formula & space group & functional & average distance from the W site to its first coordination shell [Å] \\
\hline
NbW$_2$CN$_2$ & #6 & r²SCAN & 2.093 \\